Calculated properties

MS2 run on Li4PH (001) (space group I4_1/a), 15.1 Å film finished: VBM depth below vacuum = 3.47 eV